Calculations on Mg on C's site in 4H-SiC (P63mc) (4H polytype, quasi-cubic (k) C site, charge +4, Mg relaxed off the site, like an interstitial beside a vacancy, no free-carrier scattering, 1e20 defects/cm³) with PBEsol (partly with r²SCAN force constants) + T-matrix and Boltzmann transport (remark: the same calculation in r2SCAN missed its lab check on dopants that give free carriers; the defect's scattering is probably a little low; from a small supercell, whose images affect the defect strongly; rough, as an atom is too loosely held to be harmonic) yield an average defect scattering rate of 2 THz phonons from the force-constant difference alone of 4.2 ns⁻¹, an average defect scattering rate of 3 THz phonons from the force-constant difference alone of 22 ns⁻¹, an average defect scattering rate of 4 THz phonons from the force-constant difference alone of 15 ns⁻¹, an average defect scattering rate of 6 THz phonons from the force-constant difference alone of 140 ns⁻¹, an average defect scattering rate of 8 THz phonons from the force-constant difference alone of 180 ns⁻¹ and an average defect scattering rate of 12 THz phonons from the force-constant difference alone of 220 ns⁻¹.